Computed values

When lutetium monosilicide (LuSi) in Cmcm (0.2 at.% excess Lu) is calculated with r2SCAN + dilute-defect thermodynamics (remark: this method missed its lab check on diffusion in compounds), the effective activation energy at 300 °C of diffusion by the Lu vacancy, formation plus migration (along b) is 6.79 eV, the effective activation energy at 300 °C of diffusion by the Lu interstitial, formation plus migration (along b) is 6.69 eV and the effective activation energy at 300 °C of diffusion by the Si interstitial, formation plus migration (along b) is 6.62 eV.